Calculated properties

Task: estimate the MACE-MPA-0 (machine-learned potential) result for monoclinic CdHgZn₆Te₃Se₅ in Cm.
Answer: speed of sound (shear waves, polycrystal) 1.831 km/s and θD^el 202.1 K

Q: What does PET-OMat-S (machine-learned potential) give for TiInNi2O6 in R3?
A: The speed of sound (shear waves, polycrystal) is 2.225 km/s and the θD^el is 339.5 K.

Q: What does PBEsol give for trigonal LaIrSbO₆ in P312?
A: The speed of sound (shear waves, polycrystal) is 2.617 km/s and the θD^el is 364.6 K.

Task: estimate the MACE-MPA-0 (machine-learned potential) result for AlRh7Ni6Ag2 in I-42m.
Answer: speed of sound (shear waves, polycrystal) 2.682 km/s and θD^el 376.6 K

Task: estimate the PET-OMat-S (machine-learned potential) result for monoclinic Li₂HfZr₃N₆ in Cm.
Answer: speed of sound (shear waves, polycrystal) 3.269 km/s and θD^el 475.1 K

Q: What does r2SCAN give for orthorhombic LiAgCuTaTe₄ in P222?
A: The speed of sound (shear waves, polycrystal) is 1.262 km/s and the θD^el is 132.2 K.

Task: estimate the PET-OMat-S (machine-learned potential) result for monoclinic CrFeCo₂ in C2/m.
Answer: speed of sound (shear waves, polycrystal) 3.614 km/s and θD^el 523.0 K

Q: What does PET-OMat-S (machine-learned potential) give for Fe4PdNi7 in Cmmm?
A: The speed of sound (shear waves, polycrystal) is 2.796 km/s and the θD^el is 412.8 K.

Q: What does MACE-MPA-0 (machine-learned potential) give for monoclinic Zn₂Ge₂Sb₃As in C2?
A: The speed of sound (shear waves, polycrystal) is 1.818 km/s and the θD^el is 200.6 K.

Q: What does PET-MAD-S 1.6 (machine-learned potential) give for Pd2Bi2TeSe in P21?
A: The speed of sound (shear waves, polycrystal) is 1.692 km/s and the θD^el is 195.3 K.

Task: estimate the PET-OMAD-S (machine-learned potential) result for monoclinic Pd₂Au₅AgHg in Cm.
Answer: speed of sound (shear waves, polycrystal) 1.372 km/s and θD^el 181.3 K

Task: estimate the PBEsol result for monoclinic ZnCd₅Se₃S₃ in Pm.
Answer: speed of sound (shear waves, polycrystal) 1.859 km/s and θD^el 211.9 K